First-principles data

Compound	Functional	Remark	Lowest hopping diffusion barrier [eV]	Exchange diffusion barrier with a surface atom [eV]
lone Cu adatom on an Sb-doped Cu(111) surface (1/4 of top-layer sites substituted)	r2SCAN+rVV10	not checked against measurements; the added element's arrangement is assumed	0.262	0.735